Calculated properties

Ge3C(11-20) surface [P-6m2], film thickness 9.0 Å
functional: PBEsol
remark: doubtful
work function: 4.41 eV